First-principles data

Compound & Theory & Remark & Reaction threshold energy from thermochemistry at 0 K [eV] \\
\hline
I⁺ + Ni + 2e⁻ channel in the electron ionization of gas-phase NiI & B2GP-PLYP-D3(BJ)//ωB97X-D3(BJ) & not checked against measurements; includes a large, rough spin-orbit shift & 13.18 \\
gas-phase dissociative electron attachment e⁻ + AlPhCl2 → AlPhCl + Cl⁻ & PBE0-D3(BJ)//ωB97X-D3(BJ) & not checked against measurements & 1.48 \\
reaction W(PH3)(g) + e⁻ → W(g) + PH3⁺(g) + 2e⁻ & ωB97M-V//ωB97X-D3(BJ) & not checked against measurements; includes a large, rough spin-orbit shift; a ground state's spin is unsure; the neutral has a lower form & 10.82 \\
gas-phase dissociative ionization e⁻ + Ge(NHMe)(NEtMe) → Ge(NHMe)⁺ + NEtMe + 2 e⁻ & r2SCAN-D4//ωB97X-D3(BJ) & not checked against measurements & 9.60 \\